crystal  space group  method  absorptive part ε2 of the interband dielectric function averaged from 800 to 2500 nm
NaIrIn3  Cmmm  r2SCAN  27